Formula & Case & Functional & Remark & C_Q (e²qQ/h) of ¹⁷O [MHz] & Asymmetry parameter η of the electric field gradient tensor \\
\hline
InGaZnO$_4$ with an amorphous structure & O atom (bonded to 2 In and 2 Zn at 1.91 to 2.33 Å), no defects, quench #5 & r2SCAN & such values missed their lab check; a learned potential made the glass & -2.85 & 0.78 \\